With SevenNet-l3i5 (machine-learned potential), we obtain for Si<sub>2</sub>GeO<sub>6</sub> in C222 (remark: doubtful: the cell and its end members may not have kept one structure) an energy of mixing from SiO2 and GeO2 in the P6222 structure of 4.534 meV/atom.